Calculated properties

According to PBEsol, a (100)-oriented CoAlGe surface (P4/nmm) (11.7 Å thick film) (remark: doubtful: the differences between the cells may be largely numerical noise or rounding) has a work function of 4.8 eV. According to HSE06, the (100) surface of CuZn3Ga (Cmcm) (8.6 Å film) (remark: doubtful: it includes the strain energy of another functional's geometry) has a surface energy γ of 0.8 J m-2.